Computed values

When a film, in (110) orientation, of Mg1 Te2 Zn1 (with a thickness of about 11 Å) is calculated with PBEsol, the valence band maximum below the vacuum level is 5.5 eV.
When an ultrathin sheet of S4 Sn1 Te1 (#31) (2 monolayers) is calculated with r2SCAN+D3(BJ), the valence band maximum below the vacuum level is 6.1 eV.
We ran HSE06 on the (001) surface of Y2SnTe4 (C2/m) (13.5 Å film) and found that its valence band maximum below the vacuum level is 5.4 eV.
When the Br5 Cs2 Mo1 O1(100) surface (#107) (11.2-Å-thick slab) is calculated with r2SCAN, the valence band maximum below the vacuum level is 5.9 eV.